First-principles data

MgLaAu4Zn2 in R-3m, (10-10) surface, 6.4 Å film by HSE06 → electron work function 3.72 eV
Ni$_{3}$TlO$_{6}$ in C2/m, No. 12, (100) surface, 9.4-Å-thick slab by PBEsol → surface energy 0.86 J/m^2
ZrLaSi in P4/nmm, No. 129 by r2SCAN → average DOS within approximately ±0.4 eV of the Fermi level 1.089 states/eV per atom
Au$_{5}$Ta in P$\bar{6}$2m, No. 189, (10$\bar{1}$0) surface, 12.8-Å-thick slab by PBEsol → electron work function 5.27 eV